Computed values

* Ca2Ag2Au15 in R-3m: r2SCAN mean Bader basin volume (Ca) 14.8 Å³, mean Bader basin volume (Ag) 18.1 Å³, mean Bader basin volume (Au) 20.4 Å³